{"compound": "cubic ScAgCd2", "space_group": "Fm-3m", "method": "HSE03", "average DOS within approximately ±0.2 eV of the Fermi level [states/eV per atom]": 0.408, "average electron speed at the Fermi level [10⁵ m/s]": 6.407, "polycrystalline shear modulus in the Voigt-Reuss-Hill approximation [GPa]": 24.68, "Hill Young's modulus E_H [GPa]": 66.48, "C11 [GPa]": 80.27, "C12 [GPa]": 68.22}
{"compound": "tetragonal Gd3ZrO", "space_group": "P-4m2", "system": "uniaxial [001] strain of -4.5%", "method": "DFT-HSE06", "volume [Å^3/atom]": 24}
{"compound": "monoclinic PbCl4", "space_group": "C2/c", "system": "pressurized to 4.5 GPa", "method": "DD-r2SCANH", "computed smallest direct gap [eV]": 3.203}
{"compound": "In7P2As3Sb2", "space_group": "R3m", "system": "-1.5% uniaxial strain along [1-100]", "method": "DFT-PBEsol", "remark": "without LO-TO splitting", "highest-frequency Γ mode without LO–TO splitting [cm-1]": 305}
{"compound": "antiperovskite Ni3ZnC", "system": "(001) plane strained biaxially by +0.8%", "method": "DFT-PBEsol", "frequency of the lowest Γ-point optical mode (negative values denote imaginary frequencies) [cm-1]": 142.8}
{"compound": "tetragonal CaZn2Al2", "space_group": "I4/mmm", "method": "DFT-r2SCAN", "product of resistivity and electron mean free path along the c direction [10⁻¹⁶ Ω m²]": 12.62}
{"compound": "RbNaZnO2", "space_group": "I4mm", "method": "DFT-r2SCAN", "computed bandgap energy [eV]": 2.1}
{"compound": "tetragonal Ir3In2Al", "space_group": "P4/mmm", "system": "(001) plane strained biaxially by +2.4%", "method": "TM", "volume [Å^3/atom]": 16}
{"compound": "WNi3", "space_group": "P63/mmc", "method": "DFT-HSE06", "E_form [eV/atom]": 0.1}
{"compound": "orthorhombic EuMg2Au", "space_group": "Cmcm", "method": "PBEsol+U", "volume [Å^3/atom]": 24}
{"compound": "orthorhombic RuSi", "space_group": "Pnma", "method": "MACE-MPA-0 (machine-learned potential)", "remark": "without LO-TO splitting", "highest-frequency Γ mode without LO–TO splitting [cm-1]": 389}
{"compound": "TaVPt6", "space_group": "Cmmm", "method": "AM05", "average DOS within approximately ±0.4 eV of the Fermi level [states/eV per atom]": 0.716, "electron spin polarization in an energy window around E_F [%]": 15.65, "maximum local spin moment [μB]": 0.687}
{"compound": "Fe3CoNi2", "space_group": "Pmmm", "method": "DFT-PBEsol", "E_form [eV/atom]": 0.0}
{"compound": "Hf2ZrCN2", "space_group": "P3m1", "system": "+3% uniaxial strain along [11-20], other dimensions held", "method": "DFT-r2SCAN", "average nearest-neighbour interatomic distance [angstrom]": 2.259, "minimum first-shell distance around Zr [angstrom]": 2.312, "maximum first-shell Zr–neighbour separation r_max [angstrom]": 2.413}
{"compound": "La2Pd3Ge", "space_group": "R-3m", "method": "PET-OMat-S (machine-learned potential)", "B_0 [GPa]": 93}
{"compound": "B-type Sc2O3", "space_group": "C2/m", "system": "uniaxial [001] strain of -0.75%", "method": "rigid-ion Morse (force field)", "E_strained − E_unstrained [meV/atom]": 0.656, "σ (uniaxial, tension positive) [GPa]": -2.424}
{"compound": "monoclinic Ti4SiO", "space_group": "P2/m", "method": "DFT-HSE06", "E_form [eV/atom]": -1.0}
{"compound": "hexagonal Cs6Br5Cl", "space_group": "P-62m", "method": "DFT-PBEsol", "E_form [eV/atom]": -1.9}
{"compound": "hexagonal ZrAuZn4", "space_group": "P6/mmm", "method": "DFT-HSE06", "C33 [GPa]": 167.4, "C44 [GPa]": 26.53, "ν_H": 0.325, "isotropic aggregate V_P [km/s]": 4.171, "polycrystalline shear wave velocity [km/s]": 2.125, "θ_D^el [K]": 279.5}
{"compound": "orthorhombic CaCdZn2S4", "space_group": "Amm2", "method": "DFT-PBEsol", "direction-averaged hole mass m_h (harmonic mean) [mₑ]": 0.445, "polycrystalline shear modulus in the Voigt-Reuss-Hill approximation [GPa]": 11.64, "Hill Young's modulus E_H [GPa]": 32.82, "ν_H": 0.410, "isotropic aggregate V_P [km/s]": 4.532}
{"compound": "SnGeTiO6", "space_group": "P312", "method": "optB88-vdW", "E_form [eV/atom]": -2.3}
{"compound": "Mg4STe2Se", "space_group": "Pm", "method": "vdW-DF-C09", "electron effective mass m* [mₑ]": 0.21}
{"compound": "rhombohedral RbCrSe2", "space_group": "R3m", "method": "HSE12s", "maximum local spin moment [μB]": 3.280}
{"compound": "Zn2SiO4-III", "space_group": "Pnma", "system": "(010) plane strained biaxially by -0.5%", "method": "DFT-HSE06", "computed smallest direct gap [eV]": 4.713, "experiment": "unstrained Zn2SiO4 (willemite, R-3): band gap = 5.4 eV"}